HSE run on hexagonal BN, Mg_B center, at the measured lattice, charge +1, spin 1, about C3v symmetry, nucleus: B with 3 N at 1.44 to 1.45 Å, 2.78 Å from the atom with the most spin, mean of 3 alike (remark: in a test radical the isotropic part was over 25% off the all-electron value) finished: ¹¹B isotropic HFCC = -1.09 MHz, axial part b of the boron-11 hyperfine tensor (where A∥ = a + 2b) = 0.40 MHz